Simulation summary

| formula | symmetry | system | method | result |
|---|---|---|---|---|
| Cu2O | Pn-3m | +3% biaxial strain in the (001) plane | PBE | energy relative to the unstrained cell 3.700 meV/atom |
| hcp palladium | P6_3/mmc, no. 194 | shear strain of +2.25% between the [1-100] and [0001] directions | CHGNet 0.3.0 (machine-learned potential) | energy relative to the unstrained cell 0.566 meV/atom; shear stress 0.532 GPa |
| monoclinic ZnMgO2 | C2/m, no. 12 | [010] axis strained by +3%, remaining dimensions unchanged | r²SCAN | energy relative to the unstrained cell 8.147 meV/atom; uniaxial stress, positive in tension 8.906 GPa |
| Zr3Hf2S10 | - | ultrathin sheet, biaxial strain ε_∥ = +1.2% | PBE | energy relative to the unstrained cell 3.130 meV/atom; mean in-plane stress, positive in tension 1.045 N/m |